DFT results

V_O–2H complex near the Al2O3/Ga-terminated GaAs(001) interface, 0.1 Å into the amorphous Al2O3 from interface 1, the upper cation-terminated (001) face of GaAs against Al2O3 by TASK (remark: one site in one model; one charge is only metastable; the passivant doesn't stay bonded at the defect; includes a wider rearrangement of the stack; the same calculation in HSE06 missed its lab check) => ε(+4/+2) − E_VBM, GaAs -0.18 eV, ε(+3/+2) − E_VBM, GaAs -0.85 eV
As vacancy in the interfacial region between HfO2 and the Ga-terminated GaAs(001) substrate, d = 1.8 Å from interface 1 on the GaAs side, upper GaAs (001) face with cation termination contacting HfO2, 4×Ga coordination by HSE06 hybrid DFT (remark: one site in one model; a metastable level; the defect moves or rebonds away from this site; includes a wider rearrangement of the stack; not converged with the cell's size; this method missed its lab check) => ε(-2/-3) − E_VBM, GaAs 0.52 eV, trap level (-2/-3) below E_C of GaAs 0.72 eV, E(-2/-3) − E_V, with E_V of amorphous HfO2 2.70 eV, (-2/-3) charge transition level below the CBM of amorphous HfO2 2.86 eV